DFT results

Formula	Case	Functional	Result
Ta(NtBu)(NEt2)3 adsorbed on Ge(100)-(2×1), with one H on each dimer atom	0.39 intact molecules per nm²	r²SCAN+rVV10	deformation energy of the surface 0.01 eV; deformation energy of the adsorbate 0.01 eV; interaction energy of the deformed adsorbate and surface -0.83 eV; nonlocal dispersion term of the adsorption energy -0.66 eV
PH3 adsorbed on fluorinated rutile GeO2(110), with 5.6 terminal F and 5.6 bridging F per nm²	coverage 0.93 per nm², intact	r²SCAN+rVV10	deformation energy of the surface 0.01 eV; deformation energy of the adsorbate 0.01 eV; interaction energy of the deformed adsorbate and surface -0.27 eV; nonlocal dispersion term of the adsorption energy -0.13 eV; zero-point energy change on adsorption 0.03 eV; highest harmonic wavenumber of the adsorbate 2435 cm-1